[r²SCAN+rVV10] rock-salt ZnO co-doped with 16.7 at.% Na and 16.7 at.% Ga (cation basis), stress-free, one quasi-random Zn32Na8Ga8O48 cell: mean qB(Zn) = 1.32 e, mean qB(Ga) = 1.95 e, mean qB(Na) = 0.85 e, mean qB(O) = -1.35 e
[r²SCAN+rVV10] ZnO:Na,Al (4.17 and 4.17 cat%, respectively), layered hexagonal structure with the layers fixed flat, stress-free, one quasi-random Zn44Na2Al2O48 cell: mean qB(Zn) = 1.31 e, mean qB(Na) = 0.85 e, mean qB(Al) = 2.58 e, mean qB(O) = -1.34 e